DFT results

crystal, symmetry, functional, result
O₂₄P₆SnTa₃, "R3, no. 146", r²SCAN, net magnetic moment μ 0.03 μ_B/atom
Fe₂I₈KPd, "P-1, no. 2", r2SCAN+U+rVV10, net magnetic moment μ 0.00 μ_B/atom
Sr2PdAu3Bi4, P-4m2, r2SCAN+rVV10, N(E_F) including spin-orbit coupling 0.27 per eV per atom
As₄Hf₂NiPd₃Zr, "Pm, no. 6", r²SCAN, Hf 5d electron count per atom (filled states) 3.1; normalized first moment of the occupied Hf 5d projected density of states about E_F -3.28 eV; Zr 4d electron count per atom (filled states) 3.0; normalized first moment of the occupied Zr 4d projected density of states about E_F -3.02 eV; Ni 3d electron count per atom (filled states) 8.9; normalized first moment of the occupied Ni 3d projected density of states about E_F -2.08 eV
FePd7, I4/mmm, r²SCAN, on-site magnetic moment m_Fe 3.58 μ_B
MnRuBe4, F-43m, r²SCAN, Mn 3d electron count per atom (filled states) 5.5; normalized first moment of the occupied Mn 3d projected density of states about E_F -2.73 eV; Ru 4d electron count per atom (filled states) 7.3; normalized first moment of the occupied Ru 4d projected density of states about E_F -2.65 eV
MoIrZn2, P4mm, r²SCAN, "L* 79; CIE 1976 a* coordinate -1; CIELAB b* (+ yellow, − blue) 0.00; CIE 1976 a,b chroma 1"
Ca2AgAl7, P4mm, r²SCAN, Ag 4d electron count per atom (filled states) 9.7; normalized first moment of the occupied Ag 4d projected density of states about E_F -5.82 eV; Al 3p electron count per atom (filled states) 2.4; normalized first moment of the occupied Al 3p projected density of states about E_F -3.19 eV